Compound, Space group, Case, Method, Remark, Result
Y2Ni2Ag, Cmmm, (010) surface, the study of adsorption in HSE06 (starting from r²SCAN's structures), -, adsorption energy of OH by HSE06 -1.73 eV; adsorption energy of Cl by HSE06 -2.51 eV; adsorption energy of Cl less that of OH by HSE06 -0.774 eV
Sn8Cd3Be4AuP16, "I-4, #82", -, r²SCAN, -, calculated band gap 0.00 eV
SbTe2, "P-3m1, #164", (10-11) surface, rev-vdW-DF2, -, work function 4.80 eV
InHf2N, "P6_3/mmc, #194", (10-13) surface, r²SCAN, -, surface energy 1.68 J/m2
Ta3GeC2, "P6_3/mmc, #194", -, r²SCAN, -, shear modulus 114 GPa; Young's modulus 297 GPa
MoV15C8, "Cm, #8", -, r²SCAN, -, formation energy -0.54 eV/atom
Ta2Nb2Pd, Fmmm, (001) surface, r²SCAN, -, surface energy 1.83 J/m2
Nb3Ba5O12F, "P6_3/m, #176", -, r²SCAN+rVV10, -, net magnetic moment 0.00 μB/atom
Sn2Zn2AsP3, "C2, #5", (20-1) surface, r²SCAN, -, surface energy 0.78 J/m2
Ga3Fe2Mn, "Cmmm, #65", (131) surface, r²SCAN, "on (131), next to Fe and Mn", energy of CH4's fragments side by side in r2SCAN 0.63 eV
NiLaGe2, "Cmcm, #63", "(131) surface, spin-unpolarized", r²SCAN, -, surface energy 1.09 J/m2
SnGa2Te, "I-42d, #122", -, r²SCAN, no self-trapped carrier was found, hole self-trapping energy 0.00 eV